DFT results

Formula & Case & Method & Remark & H$_{2}$O uptake energy per cell with respect to the clean slab (negative values favor uptake) [eV] \\
\hline
vacuum-separated HfO$_{2}$ (101) slab containing 8 cation planes and constructed from the non-centrosymmetric orthorhombic structure (space group Pca2_1) & polar axis c, with 1 H2O taken up on each face and 1 × (H⁺ taken off on the positive face and H⁺ added on the negative face) per 36 Å² cell & one-shot HSE06 on r2SCAN+rVV10 orbitals and geometries & not checked against measurements; the bare film is only metastable & -4.767 \\